Calculated properties

Crystal  Space group  Theory  Fermi velocity [10⁵ m/s]
HoCoSi  No. 62  DFT-r2SCAN  2.12
Y₃Pd₈Sb₄  No. 225  DFT-r2SCAN  2.53
Ti7Pd9Sb9  C2  DFT-r2SCAN  1.28
Ti3Ni20B6  Fm-3m  DFT-r2SCAN  1.73
HfZr₂Pd  No. 99  DFT-r2SCAN  3.93
La₅Rh₃  No. 130  DFT-r2SCAN  2.09
D019 Ti₃Ga  -  DFT-r2SCAN  2.53
Y₅Pd₂Bi  No. 140  DFT-r2SCAN  2.23
Ti6Ni16Ge7  Fm-3m  DFT-r2SCAN  1.78
Y₂Co₃Al₉  No. 63  DFT-r2SCAN  3.41
PrNiIn4  Cmcm  DFT-r2SCAN  6.23
Pa3Tc2RhSn3  C2/m  DFT-r2SCAN  1.89